DFT results

Task: estimate the PBE+D3(BJ) result for ordered HfS1.5Se0.5 (P3m1) (strained +1.12% in shear between [0001] and [11-20]) (remark: doubtful).
Answer: electron effective mass 0.57 m0